Simulation summary

PBEsol on HSE06 geometries gives a Se substitutional (Se_Si) in c-elemental silicon (charge +1, spin 1/2, about Td symmetry, nucleus: Si with 4 Si at 2.36 Å, 4.5 Å from the atom with the most spin, mean of 6 alike) a ∫(ρ↑ − ρ↓) dV over the atom's Voronoi cell of 0.001 electrons.